## amorphous indium germanium oxide (In:Ge = 5:1 in atomic ratio) with interstitial hydrogen, averaged over samples
HSE06 + transition-state theory with r2SCAN prefactors results
remark: a learned potential made the glass; the activation energy is too high, to judge by measurements on In-Ga-Zn oxides
Arrhenius Ea of defect diffusivity D, charge +1, 100–400 °C: 1.09 eV